Calculated properties

[EAM (force field)] monoclinic CoPt2Cu [C2/m]: volume = 12.9 Å³/atom
[MACE-MPA-0 (machine-learned potential)] triclinic K2Sn2Se5O [P1]: bulk modulus = 14 GPa
[optB88-vdW] tetragonal Ti4AuIn3 [P4/mmm]: volume = 18.5 Å³/atom
[TM] orthorhombic Sn2Pb3Si3 [Cmm2], -1% equibiaxial strain in (001): theoretical band gap = 0.00 eV
[GGA-PBEsol] trigonal Cd4Mg2STe5 [P3m1]: volume = 32.1 Å³/atom
[HSE06+D3(BJ)] monoclinic ZrTiTe4 [P2/m], at 1.5 GPa: lowest optical phonon at the zone centre (negative if imaginary) = 79.18 cm⁻¹
[GGA-PBEsol] tetragonal Zn3MoN4 [I-42m] (remark: doubtful): hole mass (harmonic mean over directions) = 0.796 m_e
[r²SCAN] tetragonal GaAl2P2As [I-4m2], uniaxially strained by +4.5% along [110]: volume = 21.5 Å³/atom
[AK13] cubic Rb2CaZnF6 [Fm-3m]: mean electronic relative permittivity = 2.059, long-wavelength refractive index (mean over directions) = 1.435, birefringence (extraordinary less ordinary index) = 0.000
[r²SCAN] tetragonal Ti4V4C3N [I4mm]: density of states within about 0.4 eV of the Fermi level = 0.628 states/eV per atom
[SevenNet-l3i5 (machine-learned potential)] In2Ga2PSb3 [Cm], at 6 GPa (remark: without LO-TO splitting): highest zone-center phonon = 369 cm-1
[MACE-MPA-0 (machine-learned potential)] Sn2Si7C [R3m], -0.75% biaxial strain in the (0001) plane (remark: without LO-TO splitting): highest zone-center phonon = 568 cm-1
[HSE06] tetragonal K2AlInTe4 [I-42m]: theoretical band gap = 2.12 eV
[GGA-PBEsol] tetragonal PtPd2Au [P4/mmm], at the lattice parameters of PtPd2Cu: resistivity from phonons at 300 K (in the basal plane) = 4.151 μΩ cm, resistivity from phonons at 300 K (along c) = 4.504 μΩ cm, electron-phonon coupling constant λ = 0.222, electrons' mean free path at 300 K = 18.05 nm
[HSE06] orthorhombic Zn3HgS4 [Amm2]: formation energy = -0.74 eV/atom
[r²SCAN] cubic CaLi [Pm-3m]: theoretical band gap = 0.00 eV